Calculated properties

With r2SCAN meta-GGA, we obtain for Ti-for-Ni substitution at the NiSi/Si interface, NiSi(001) ∥ Si(001) (impurity sheet density 1.12×10¹⁴ cm⁻²) (remark: an idealized interface; this method failed its lab check) a ΔSBH for electrons (doped − undoped) of -0.06 eV.
With r2SCAN+rVV10, we obtain for hexagonal InN (10-10) covered by orthorhombic Ir3Si4 (100) (remark: this method failed a lab check: work of separation) an interface separation energy of 3.56 J/m2.
Calculations on the interface between YGa and 4H-SiC (0001) with r2SCAN meta-GGA yield an interfacial energy of 1.56 J/m2.
With r2SCAN meta-GGA, we obtain for the interface between Tb and InAlP2 (110) an interfacial energy of -2.81 J/m2.